First-principles data

We ran r2SCAN+rVV10 shifted to the HSE06 gap on CsBaVS4 (space group P21/m) and found that its theoretical optical absorption onset relative to E_g is 0.15 eV, its absorption threshold for vertical transitions at α = 10 μm⁻¹ is 2.95 eV, its optical absorption coefficient for vertical transitions at a wavelength of 589 nm is 0.00 per μm and its ideal solar cell efficiency for a 0.5 μm thick absorber with direct absorption only is 9.3 %.